First-principles data

At the WC level, hexagonal Ta₅MoN₆ (P6̄m2) (+2.4% biaxial strain in the (0001) plane, other dimensions held) shows a near-Fermi-level density of states (DOS, window half-width ≈ 0.4 eV) of 0.176 states/eV per atom.
At the GGA-PBEsol level, trigonal Ga₂AlN₂As (P3m1) (on the lattice of Ga2AlN2P) shows a near-Fermi-level density of states (DOS, window half-width ≈ 0.4 eV) of 0.113 states/eV per atom.